formula	symmetry	system	theory	theoretical band gap [eV]
ordered Ge0.25Si0.75	R3m	+1.5% (0001) biaxial strain, out-of-plane dimension fixed	PBEsol	0.42
ordered Sr0.5Ca0.5SnO3	Fm-3m	-	HSE06@PBE	3.32